formula  symmetry  system  functional  result
LaBiO₂Te  I4mm, tetragonal  at 300 kelvin  r²SCAN  cubic anharmonicity of the forces at classical thermal amplitudes as a percentage of the harmonic term 18; percentage of the inverse lifetime of heat-carrying phonons due to four-phonon collisions 18; 100 × κC/(κP + κC) 11
TaRu3  I4/mmm  -  r²SCAN  ħω_p 6.1 eV; root mean square electron velocity on the Fermi surface 0.46 ×10⁶ m/s; sum of the spin-up and spin-down DOS at the Fermi energy 0.96 per eV per atom; electron-phonon coupling parameter λep 0.74; λtr 0.73; phonon energy at 50% of the integrated transport EPC strength λtr 17 meV
CsAl(SO4)2  P-3m1  holes  HSE06+SOC  Seebeck coefficient (1e+18 cm⁻³ doping, 300 K) 798 μV/K; Seebeck coefficient (1e+19 cm⁻³ doping, 300 K) 600 μV/K; Seebeck coefficient (1e+20 cm⁻³ doping, 300 K) 402 μV/K; Seebeck coefficient (1e+21 cm⁻³ doping, 300 K) 207 μV/K
VO(AsO₄)  P2₁/c, monoclinic  -  r²SCAN+rVV10  vibrational free energy F_vib at T = 50 K 81 meV/atom; vibrational free energy F_vib at T = 100 K 80 meV/atom; vibrational free energy F_vib at T = 200 K 72 meV/atom; vibrational free energy F_vib at T = 298 K 58 meV/atom; vibrational free energy F_vib at T = 600 K -19 meV/atom; vibrational free energy F_vib at T = 1000 K -174 meV/atom